The reaction O-Hf(OMe)3* → O-HfH(OMe)2* + H2C=O (β-hydride elimination; following O-H* + Hf(OMe)4 → O-Hf(OMe)3* + MeOH; the grafted Hf is bonded to one O and one OH of the surface) on α-cristobalite SiO2(101) with 4.9 single Si-OH groups per nm² (surface cell area 1.63 nm²) was studied in r²SCAN+rVV10, where its r(Hf-H), bond formed, in the product geometry equals 1.84 Å.